Calculated properties

According to RPBE, Al substituted for Mo at the coincidence heterointerface between (110)-oriented tetragonal MoSi$_2$ and (0001)-oriented β-Si$_3$N$_4$ (one solute per 0.53 nm² of interface, lattice-matched at 3:1 surface cells with a 29.9° twist, mismatch strain of 3.1% and 2.8% taken up by Si$_3$N$_4$) (remark: the same calculation in r2SCAN missed its lab check; an idealized interface, with no sites tried inside the Si3N4; the fracture surfaces are metastable; holds only for this coverage, as the guest rebuilds the face; includes a transfer of charge that parted faces wouldn't have) has a Rice-Wang change in the work of separation per solute atom (negative if embrittling) (solute on the Si3N4 fracture surface) of -0.75 eV.

At the DFT (r2SCAN) level, an O atom (bonded to 1 Ga and 2 Zn; 3.63 Å from the defect) at interstitial H (charge -1; as a hydroxyl; nearest metals Zn at 2.4 Å, Zn at 2.4 Å, In at 2.6 Å, In at 2.7 Å and Ga at 3.1 Å) in amorphous In-Ga-Zn-O (In:Ga:Zn = 5:1:6) (remark: not checked against measurements; a learned potential made the glass; it may ionize in a larger cell; metals trap two of the electrons, and in HSE06 such forms are almost never as stable as charge +1; without the cell's charged background, about 0.2 eV higher per unit of positive charge; with the core hole its sign may differ) shows an initial-state O 1s binding-energy shift (relative to its element's mean in the defect-free film) of -0.28 eV and an initial-state O 1s binding-energy shift (relative to the same atom without the defect) of 0.01 eV.

At the DFT (PBEsol) level, the band of the symmetric Mo-O stretch of O bonded to Mo (one mode per cell) at the reacting site after the step O-H* + MoO2Cl2 → O-MoO2Cl* + HCl on Si(111), with one OH on each top Si atom (1.2 nm² cell) (remark: an idealized termination; the product may have lower forms) shows a harmonic wavenumber of 964 cm-1.

At the DFT (r2SCAN) level, polar orthorhombic (Pca21) ZrO2 with Y on 3.12% of the cation sites and H on 1.56% of the anion sites (stress-free, one quasi-random Zr31YO63H cell) (remark: not checked against measurements) shows a mean optical permittivity of 5.01.

At the harmonic transition-state theory on RPBE//rev-vdW-DF2 level, the reaction HCOOH* → HCOO* + H* on Ir(211) precovered with 1.6 (Cp) per nm² (1.82 nm² cell) shows a log10 of the forward rate constant in s⁻¹ (200 °C) of 13.0, a log10 of the forward rate constant in s⁻¹ (300 °C) of 13.1, a log10 of the forward rate constant in s⁻¹ (400 °C) of 13.1 and a log10 of the backward rate constant in s⁻¹ (300 °C, per site at unit coverages) of 2.2.

According to r2SCAN+rVV10, the band of the symmetric Si-Cl stretch of Cl bonded to Si (one mode per cell) at the reacting site after the step O-SiMe3* + SiCl4 → O-SiCl3* + SiMe3Cl (earlier: SiMe3(NMe2) binds at O-H and loses NMe2 as HNMe2) on hydroxylated (101) face of α-cristobalite SiO$_2$ with 4.9 OH nm⁻² present as single silanols (1.6 nm² supercell) (remark: the product may have lower forms) has a mean length of the stretching bonds of 2.025 Å and a Cartesian force constant between the bond's two atoms (along the bond) of 15.7 eV/Å².

At the optB88-vdW//rev-vdW-DF2 level, SiH$_3$SiH$_2$SiH$_2$ at Ni-terminated Ni$_2$Si(100) (δ phase, b < a < c axis convention) precovered by 5.7 Cl per nm² (1.05 nm² surface supercell) (remark: the same calculation in rev-vdW-DF2 missed its lab check on clean surfaces; an adsorbate has partly split) shows a formation energy (against SiH4(g) and H2(g)) of -1.52 eV and a change in adsorption energy from the clean surface (positive if weaker) of 1.77 eV.

At the HSE06 on r2SCAN+rVV10 geometries level, sphalerite-type AlN with Dy occupying 25% of the cation sublattice (relaxed lattice parameters and positions (zero stress), one Al$_{36}$Dy$_{12}$N$_{48}$ SQS, no configurational averaging) (remark: not checked against measurements; 4f levels left out) shows a highest filled level relative to the wurtzite phase's (aligned at the anions) of -0.09 eV and a lowest empty level relative to the wurtzite phase's (aligned at the anions) of -0.28 eV.